{"compound": "amorphous Si₃N₄ with 4.3 NH₂ and 4.3 NH per 100 Å² of surface", "system": "reaction N-H* + WF6 → N-WF5* + HF at a full inhibitor layer of acetic acid (bound by AcOH + NH2* → C2H3O2* + NH3; 4.3 per nm²), supercell area of 1.16 nm²", "method": "r²SCAN+rVV10", "remark": "one patch of a glass that a learned potential made; the slab has a lower form", "partial charge of the reacting N atom at the transition state from Bader analysis [e]": -1.97, "partial charge of the reacting H atom at the transition state from Bader analysis [e]": 0.64, "partial charge of the reacting W atom at the transition state from Bader analysis [e]": 3.35, "partial charge of the reacting F atom at the transition state from Bader analysis [e]": -0.72}